Calculated properties

[r2SCAN] SrY₂Rh₉ in R3̄m, rhombohedral: volume = 17.4 Å³/atom
[HSE06] EuSn₃I₈ in R3̄m, rhombohedral: computed E_g^dir = 2.15 eV
[HSE06] Cu₃Ga₇Se₁₂ in Cm, monoclinic: computed E_g^dir = 0.46 eV, computed band gap including spin-orbit coupling = 0.45 eV, computed minimum vertical band gap in the presence of SOC = 0.45 eV
[r2SCAN] Ba₂InTeO₆ in Fm3̄m, cubic: DOS at the Fermi level (SOC included) = 0.10 per eV per atom